Simulation summary

At the HSE06 on r2SCAN geometries level, an O atom (bonded to 1 In and 2 Ga; 3.66 Å from the defect) at an O vacancy (charge 0; the missing O was bonded to 1 In, 1 Ga and 1 Zn; nearest metals Ga at 1.8 Å, In at 2.1 Å, Zn at 2.4 Å, Ga at 2.8 Å and Ga at 3.2 Å) in glassy InGaZnO4 (remark: such values missed their lab check; a learned potential made the glass; it may ionize in a larger cell) shows a ¹⁷O quadrupole coupling constant (C_Q) of 4.47 MHz. According to transition-state theory on r2SCAN+rVV10 (no better than guessing on published processes), the initial uptake of isopropoxodimethylaluminium after the inhibitor (dimethylamino)trimethylsilane (100 Pa; a full layer wherever it stays) on clean Cu(111) vs. amorphous SiO2 with 4.1 OH/nm² (p_precursor = 10 Pa) (remark: this method missed its lab check on sticking probabilities; first steps on ideal surfaces, not a film's selectivity; one patch of a glass that a learned potential made; the reference surface relaxed to a lower form; the slab has a lower form; this approach missed its lab check on selectivity; uptake on Cu(111) may be too high; uptake on SiO2 is rough) has a log10 of the Cu(111)/SiO2 uptake rate ratio at 150 °C of 9.7 and a log10 of the Cu(111)/SiO2 uptake rate ratio at 250 °C of 9.5. At the ωB97M-V//ωB97X-D3(BJ) level, gaseous MnH (name: manganese monohydride) (remark: a ground state's spin is unsure) shows a ΔE for cation relaxation from the neutral equilibrium structure of -0.10 eV and an anion relaxation energy (E_relaxed − E_neutral geometry) of 0.00 eV. At the RPBE on rescaled r2SCAN geometries level, P_i in Al3Sc (Pm-3m) (P_PH3 = P_H2 = 1 bar, solid solution only, compounds not considered) (remark: not checked against measurements) shows a log₁₀ c_eq (dissolved P atoms per host atom, T = 100 °C) of -24.6, a log₁₀ c_eq (dissolved P atoms per host atom, T = 400 °C) of -13.1 and a log₁₀ c_eq (dissolved P atoms per host atom, T = 800 °C) of -7.7. At the ωB97X-D3(BJ) level, gaseous ReBr⁻ (sextet, anion of: rhenium monobromide) shows a ZPE correction of 0.010 eV and a harmonic vibrational frequency of 155 cm^-1. According to transition-state theory on r2SCAN+rVV10, MoO2Br2 adsorbed on a full inhibitor layer of bis(dimethylamino)dimethylsilane (bound by SiMe2(NMe2)2 → SiC4H12N* + C2H6N*; 1.1 per nm²), less one molecule per cell, on bare (100) face of TiN (A = 1.78 nm², P = 10 Pa) (remark: not checked against measurements; its electronic state is in doubt; with estimated vibrations) has a base-10 logarithm of the equilibrium fractional coverage of the intact adsorbate at 400 °C, without reactions of 0.0. At the r2SCAN+rVV10 level, one H2O molecule in phosphosilicate glass (PSG) with P:Si = 1:8 (Si32P4O74 model) (saddle-point configuration at one model cell's migration bottleneck, inside a ring containing 6 Si, 1 P and 7 O, centre 2.32 Å from the nearest atom of the guest-free glass, minimum guest–host distance 2.05 Å (H–O)) (remark: the glass is a bond-switching model; one of the path's saddles is unconfirmed, so the barrier may be too low) shows a guest harm. vib. freq. (highest, glass fixed) of 3860 cm^-1, a 2nd highest harmonic vibrational wavenumber of the guest in the rigid glass of 3760 cm^-1, a 3rd highest harmonic eigenfrequency of the guest with the glass immobilised of 1620 cm^-1, a harmonic wavenumber ν̃ of the 4th highest guest mode in a rigid glass matrix of 440 cm^-1, a harmonic wavenumber ν̃ of the 5th highest guest mode in a rigid glass matrix of 290 cm^-1 and a harmonic wavenumber ν̃ of the 6th highest guest mode in a rigid glass matrix of 260 cm^-1. According to ωB97M-V/SMD//B3LYP-D4 with no outer waters, the aqueous conversion of [Co(C2H6O7P2)(H2O)4]⁺ (octahedral, singlet, ligand bound by 2 phosphoryl O, protonated at alcohol O and phosphoryl O ×2) to [Co(C2H6O7P2)(H2O)5]⁺ (octahedral, singlet, ligand bound by 1 phosphoryl O, protonated at alcohol O and phosphoryl O ×2) (balanced by liquid water; ligand, in any protonation state: 1-hydroxyethane-1,1-diphosphonate) (remark: not checked against measurements) has a standard Gibbs energy difference (products − reactants) at 25 °C of 31.0 kJ mol⁻¹. At the a collision-limit estimate on PBE0-D3(BJ) level, the gas-phase reaction ZrCl4(NHMe2) → ZrCl4 + HNMe2 (remark: not checked against measurements) shows an upper-bound log10 k(p→∞) at 200 °C, with k in s⁻¹ of 7.0, an upper-bound log10 k(p→∞) at 300 °C, with k in s⁻¹ of 8.9 and an upper-bound log10 k(p→∞) at 400 °C, with k in s⁻¹ of 10.2. At the HSE06 level, Al_i in diamond (C) (q = +2, 1 unpaired spin) (remark: from a small supercell, whose images affect the defect strongly) shows an on-site IFC of Al (softest axis) of 37.2 eV/Å², an intermediate principal on-site spring constant k_mid of aluminum of 47.3 eV/Å² and a maximum principal value of the onsite force-constant tensor Φ_ii of the aluminum atom of 72.1 eV/Å². According to r²SCAN, an O vacancy near the interface of Hf0.5Zr0.5O2/SiO2 on Si(001) (0.1 Å into the amorphous Hf0.5Zr0.5O2 from interface 3, the second interface of SiO2 with Hf0.5Zr0.5O2, at a site bonded to 1 Si + 1 Zr) (remark: one site in one model; a metastable level in HSE06; a lower structure may be missing; the same calculation in HSE06 missed its lab check) has a defect level (+2/+1) above E_V of silicon of 0.29 eV. According to HSE06-D3(BJ)//r2SCAN+rVV10, a neutral As atom on N's site in GaN(0001) 2×2 (N adatoms, H-covered) (surface cell area 1.05 nm²) (remark: r2SCAN+rVV10 missed its lab check) has a segregation energy from the sixth atomic layer to an adatom's place (negative if favourable) of -2.96 eV, a segregation energy from the sixth atomic layer to the second atomic layer, negative if favourable of -3.86 eV and a segregation energy from the sixth to the fourth atomic layer, negative if favourable of -0.32 eV. According to scalar-relativistic r2SCAN, an isolated pair of neutral V and Ge atoms (lowest electronic state found) has a ΔE from the lowest to the next-lowest electronic configuration found at R = 0.45 Å of 0.72 eV, a ΔE from the lowest to the next-lowest electronic configuration found at R = 0.5 Å of 0.75 eV, a ΔE from the lowest to the next-lowest electronic configuration found at R = 0.8 Å of 0.47 eV, a ΔE from the lowest to the next-lowest electronic configuration found at R = 1 Å of 0.29 eV, a ΔE from the lowest to the next-lowest electronic configuration found at R = 1.1 Å of 0.79 eV and a ΔE from the lowest to the next-lowest electronic configuration found at R = 1.3 Å of 0.66 eV. According to transition-state theory on rev-vdW-DF2//r2SCAN+rVV10, MoO2Br2 adsorbed on clean (111) facet of Cu (0.88 nm² surface unit cell) (remark: this method missed its lab check on desorption) has an Arrhenius activation energy of molecular desorption at 250 °C of 1.01 eV, a log10 of the first-order rate constant for molecular desorption in s⁻¹ at 150 °C of 5.2, a log10 of the first-order rate constant for molecular desorption in s⁻¹ at 250 °C of 7.5, a log10 of the first-order rate constant for molecular desorption in s⁻¹ at 350 °C of 9.0 and a log10 of the first-order rate constant for molecular desorption in s⁻¹ at 450 °C of 10.1. According to B2GP-PLYP-D3(BJ)//ωB97X-D3(BJ), the gas-phase dissociative ionization e⁻ + AlF3(PMe3) → AlF2(PMe3) + F⁺ + 2 e⁻ (remark: not checked against measurements) has an E_th (thermochemical, 0 K) of 24.45 eV. According to r²SCAN, Sr-substituted Pbca ZrO2 (antipolar orthorhombic), Sr/(all cations) = 3.12%, compensating O vacancy site fraction = 1.56% (polar-phase (111) in-plane lattice, ε_∥ = -3%, this phase in its lowest-energy epitaxial orientation, single quasirandom Zr31SrO63 supercell) (remark: not checked against measurements) has an energy referenced to the polar Pca21 film of -23.9 meV per formula unit. At the rev-vdW-DF2 level, the reaction MoCp(CO)2(NO)* → MoCp(CO)2* + NO* on Mo(111) (remark: this method missed its lab check; it probably has a faster way to split) shows a forward activation barrier from the adsorbed reactant of 0.07 eV and an E_TS − E(gas-phase reactant) of -5.42 eV. At the r2SCAN on r2SCAN+rVV10 geometries level, a surface O atom (bonded to H and 2 Al; donating an H bond to O; 2.5 Å below the adsorbate-free surface's top heavy atom) beside intact adsorbed GeCl4 on amorphous Al2O3 with 7.2 OH groups/nm² (surface coverage 0.90 nm⁻²) (remark: one small patch, and a learned potential made the glass; the surface is metastable, as it has a lower form; a bond of the surface opens) shows an O Bader charge (ground state) of -1.57 e and a Bader charge of O with the core hole (hole charge included) of -0.91 e. At the CCSD(T)//ωB97X-D3(BJ) level, I⁻ production by DEA to gas-phase CHClI2 with CHClI as the neutral fragment (remark: not checked against measurements) shows an E_th (thermochemical, 0 K) of -1.08 eV. At the r2SCAN-D4/SMD//B3LYP-D4 with no outer waters level, the aqueous equilibrium [Ta(O2)2(OH)2(H2O)]⁻ + H2O2 ⇌ [Ta(O2)3(H2O)2]⁻ + H2O (ligand, in any protonation state: peroxide) (remark: not checked against measurements, and ωB97M-V/SMD's mean absolute error on binding constants is 8.1 log units) shows a log K at 25 °C of -0.2. At the PBEsol level, a 180° wall with an (010) wall plane in the polar o-phase (Pca2_1) of ZrO2 (tetragonal-like pattern retained with a half-cell shift of the polar layers, biaxial strain of +1% normal to the polar axis) (remark: not checked against measurements) shows a DW energy of 244.7 mJ/m², a DW motion barrier for a uniform one-step displacement of the whole wall, O confined to its cation tetrahedron of 60.2 mJ/m² and a ΔP across the wall (O staying in its cation tetrahedron) of 101.5 μC cm⁻². According to TASK on r2SCAN+rVV10 geometries, a ferroelectric o-phase (Pca21) Hf0.5Zr0.5O2 (001) layer between two grounded W (110) contacts (bcc tungsten constrained to the film's in-plane cell, ordered alloy 8 cationic layers thick held at +1% biaxial strain, one domain, sharp interfaces, polarization defined against the cubic fluorite parent) (remark: the same calculation in r2SCAN+rVV10 missed its lab check; includes any change in the interface's bonding) has a switching-induced shift of the electron injection barrier (P away from minus toward the electrode) of -0.35 eV. According to rev-vdW-DF2, the reaction NiO(dmap)* → Ni(dmap)* + O* on Ni(111) (dmap: 1-dimethylamino-2-propoxide) (remark: this method missed its lab check) has a forward activation barrier from the adsorbed reactant of 0.32 eV. According to LAK on r2SCAN geometries, an O atom (bonded to 1 Ga and 3 Zn; 3.62 Å from the defect) at interstitial H (charge +1; as a hydroxyl; nearest metals Ga at 2.4 Å, Ga at 2.4 Å, Zn at 2.4 Å, Ga at 2.7 Å and Zn at 2.8 Å) in amorphous indium gallium zinc oxide with an atomic ratio of In:Ga:Zn = 1:2:1 (remark: such values missed their lab check; a learned potential made the glass) has a ¹⁷O quadrupole coupling constant (C_Q) of -2.30 MHz.